Relaxed structures from a DFT study of a free-standing 0.42 nm thick (01-12) film of Pt2Al3 (P-3m1); 6 atomic layers

They can include metastable forms, forms that only their symmetry keeps from distorting, and reference structures, such as a clean host or a free molecule. Many lattices were held, and may come from another functional.

A film (6 Al and 4 Pt atoms), relaxed in PBEsol:
10
Lattice="4.2083 0 0 0 8.9475 0 0 0 17.3" pbc="T T F"
Al 0 2.853 7.455
Al 0 0.044 7.596
Pt 2.104 1.495 7.573
Al 0 6.285 7.926
Pt 2.104 7.589 7.876
Pt 0 4.327 9.424
Al 2.104 5.632 9.374
Pt 0 1.474 9.727
Al 2.104 2.925 9.704
Al 2.104 0.116 9.845

A film (6 Al and 4 Pt atoms), relaxed in r2SCAN:
10
Lattice="4.2083 0 0 0 8.9475 0 0 0 17.3" pbc="T T F"
Al 0 2.852 7.478
Al 0 0.048 7.57
Pt 2.104 1.5 7.579
Al 0 6.297 7.946
Pt 2.104 7.583 7.867
Pt 0 4.333 9.433
Al 2.104 5.62 9.354
Pt 0 1.468 9.721
Al 2.104 2.921 9.73
Al 2.104 0.117 9.822
